When the (001) facet of LaCuBi2 in P4/nmm, No. 129 is calculated with BEEF-vdW, on RPBE's structures, the E_ads(H) from BEEF-vdW is 0.14 eV.

We ran BEEF-vdW, on RPBE's structures on the (001) facet of pararammelsbergite (nickel diarsenide) and found that its E_ads(H) from BEEF-vdW is 0.25 eV.